crystal	space group	theory	remark	result
FeTi5	C2/m, monoclinic	SevenNet-l3i5 (machine-learned potential)	-	lowest optical phonon frequency at Γ (imaginary shown as negative) 87.44 cm^-1
AgCu	Pmma, orthorhombic	EAM (force field)	-	lowest optical phonon frequency at Γ (imaginary shown as negative) 78.15 cm^-1
Li2SnGeSe4	I-42m	GGA-PBEsol	-	lowest optical phonon frequency at Γ (imaginary shown as negative) -56.79 cm^-1; one-third of the trace of the high-frequency dielectric tensor 11.79; mean long-wavelength refractive index 3.433
C10H24Cu2N4O8	P-1, triclinic	r²SCAN+D3(BJ)	not the ground state	lowest optical phonon frequency at Γ (imaginary shown as negative) 54.59 cm^-1
GaIn2N3	P-4m2, tetragonal	GGA-PBEsol	-	lowest optical phonon frequency at Γ (imaginary shown as negative) 72.64 cm^-1
Ni8As2P	C2/m, monoclinic	MACE-MPA-0 (machine-learned potential)	-	lowest optical phonon frequency at Γ (imaginary shown as negative) 27.72 cm^-1
Nb2VCN2	P-3m1, trigonal	MACE-MPA-0 (machine-learned potential)	-	lowest optical phonon frequency at Γ (imaginary shown as negative) 87.77 cm^-1
AlNiCu	P3m1, trigonal	PET-OMat-S (machine-learned potential)	-	lowest optical phonon frequency at Γ (imaginary shown as negative) 71.62 cm^-1
Cu7In	Fm-3m	GFN1-xTB (tight binding)	-	lowest optical phonon frequency at Γ (imaginary shown as negative) 37.04 cm^-1
CuNi6Os	P4/mmm, tetragonal	GGA-PBEsol	-	lowest optical phonon frequency at Γ (imaginary shown as negative) 136.2 cm^-1
Mn2PbS6	P-31m, trigonal	GGA-PBEsol	not the ground state	lowest optical phonon frequency at Γ (imaginary shown as negative) 49.95 cm^-1
Pt3YB2	P6/mmm, hexagonal	HSE	-	lowest optical phonon frequency at Γ (imaginary shown as negative) -87.23 cm^-1
CsTlAg2Br4	I222	HSE	doubtful: this method may have relaxed the cell to another structure than the given one	lowest optical phonon frequency at Γ (imaginary shown as negative) 22.37 cm^-1
In3DyMg2	Cmmm, orthorhombic	MACE-MPA-0 (machine-learned potential)	-	lowest optical phonon frequency at Γ (imaginary shown as negative) 65.50 cm^-1
PdTa3	Cmmm, orthorhombic	GGA-PBEsol	-	lowest optical phonon frequency at Γ (imaginary shown as negative) 62.01 cm^-1
Sn3SbO4F3	R3, rhombohedral	SevenNet-l3i5 (machine-learned potential)	-	lowest optical phonon frequency at Γ (imaginary shown as negative) 55.07 cm^-1